Calculated properties

GGA-PBEsol gives SnGe3Si2N8 (Pm) an electron effective mass m* of 0.31 mₑ.

r²SCAN predicts that La3YO6 (Pm) ((001)-plane biaxial strain: -1.5%, cell clamped out of plane) has an electron effective mass m* of 1.26 mₑ.

LDA gives TiSi4C5 (R3m) (at 6 GPa) an electron effective mass m* of 1.09 mₑ.

GGA-PBE predicts that SnGeO4 (Pmn21) (+1% uniaxial strain along [100]) has an electron effective mass m* of 0.17 mₑ.

GGA-PBE gives HfZrO4 (P21) an electron effective mass m* of 1.34 mₑ.

PBE+D3(BJ) gives In3Se2S (Cm) ((100) biaxial strain, ε = +1%) an electron effective mass m* of 0.09 mₑ.

GGA-PBEsol gives W3MoO12 (I4mm) (at 6 GPa) (remark: doubtful) an electron effective mass m* of 0.23 mₑ.

GGA-PBE gives In3GaTe4 (I422) (+4.5% biaxial strain in the (001) plane, other dimensions held) an electron effective mass m* of 0.32 mₑ.

r²SCAN predicts that γ-Si3N4 (Fd-3m) has an electron effective mass m* of 0.38 mₑ. In the lab, Si3N4 (amorphous) shows an electron mass of 0.5 m_e (film, approximate value).

GGA-PBE predicts that Pb2STe (C2/m) has an electron effective mass m* of 0.39 mₑ.

revPBE predicts that HgMgS2 (P3m1) has an electron effective mass m* of 0.13 mₑ.

GGA-PBE gives CdZrO3 (R3c) (-1.5% uniaxial strain along [1-100]) an electron effective mass m* of 0.42 mₑ.